Within r²SCAN, Al2CoRh (space group Pm-3m) is found to have a density of electronic states g(E) within roughly 0.4 eV on either side of the Fermi level of 0.265 states/eV per atom, a spin polarization near E_F of 39.63 % and a highest spin magnetic moment among all atomic sites of 0.740 μB.

TaPt3Se8 (space group C2/m) (+0.8% uniaxial strain along [001]) was studied in LDA, where its density of electronic states g(E) within roughly 0.4 eV on either side of the Fermi level equals 0.312 states/eV per atom.

SnCd3F2 (space group Cmcm) (at 1 GPa) was studied in revTPSS, where its density of electronic states g(E) within roughly 0.4 eV on either side of the Fermi level equals 0.189 states/eV per atom.

Zr3TiCo4Ge4 (space group Pm) (+2.4% uniaxial strain along [100], other dimensions held) was studied in PBEsol, where its density of electronic states g(E) within roughly 0.4 eV on either side of the Fermi level equals 0.744 states/eV per atom, its elastic strain energy equals 6.382 meV/atom and its σ_uniaxial (tensile > 0) equals 5.899 GPa.

NbW3S3Se5 (space group P3m1) was studied in rev-vdW-DF2, where its density of electronic states g(E) within roughly 0.4 eV on either side of the Fermi level equals 0.268 states/eV per atom.

Ni3Fe8Mn (space group Pmmm) was studied in LDA, where its density of electronic states g(E) within roughly 0.4 eV on either side of the Fermi level equals 1.321 states/eV per atom, its spin polarization near E_F equals -22.85 % and its highest spin magnetic moment among all atomic sites equals 2.661 μB.

Within r²SCAN, Hf5Sb4 (space group P63/mcm) is found to have a density of electronic states g(E) within roughly 0.4 eV on either side of the Fermi level of 0.527 states/eV per atom, a G_H of 49.42 GPa, a VRH-averaged elastic modulus E of 130.2 GPa, a C11 of 183.2 GPa, a C12 of 103.2 GPa and a C13 of 67.77 GPa.

In5SbAlN7 (space group R3m) was studied in r²SCAN, where its density of electronic states g(E) within roughly 0.4 eV on either side of the Fermi level equals 0.045 states/eV per atom.

Within HSE06, In2Sn3Se6 (space group P-31m) is found to have a density of electronic states g(E) within roughly 0.4 eV on either side of the Fermi level of 0.141 states/eV per atom.

Within PBEsol, WSbS5 (space group C2/c) is found to have a density of electronic states g(E) within roughly 0.4 eV on either side of the Fermi level of 0.391 states/eV per atom.

Within HSE06, CMn2 (space group C2/m) (spins parallel) is found to have a density of electronic states g(E) within roughly 0.4 eV on either side of the Fermi level of 0.341 states/eV per atom, a spin polarization near E_F of -41.35 % and a highest spin magnetic moment among all atomic sites of 2.715 μB.

Within optB88-vdW, NiPt6Fe (space group P4/mmm) (+4.5% biaxial strain in the (001) plane) is found to have a density of electronic states g(E) within roughly 0.4 eV on either side of the Fermi level of 1.307 states/eV per atom, a spin polarization near E_F of -14.68 % and a highest spin magnetic moment among all atomic sites of 3.253 μB.

NiPd (space group Cmcm) (no spin) was studied in LDA, where its density of electronic states g(E) within roughly 0.4 eV on either side of the Fermi level equals 2.286 states/eV per atom.

SnCdAs2 (space group Ama2) was studied in PBEsol, where its density of electronic states g(E) within roughly 0.4 eV on either side of the Fermi level equals 0.136 states/eV per atom.

Within rMS-RPBEl, NiVSb (space group Pnma) (on the lattice of VNiAs) is found to have a density of electronic states g(E) within roughly 0.4 eV on either side of the Fermi level of 0.780 states/eV per atom.

Within PBEsol, Co12Mo2WTa (space group P-6m2) (+1% biaxial strain in the (0001) plane) is found to have a density of electronic states g(E) within roughly 0.4 eV on either side of the Fermi level of 0.908 states/eV per atom, a spin polarization near E_F of -4.65 %, a highest spin magnetic moment among all atomic sites of 0.270 μB, an elastic strain energy of 3.815 meV/atom and a half-trace of the in-plane stress tensor (compression negative) of 5.646 GPa.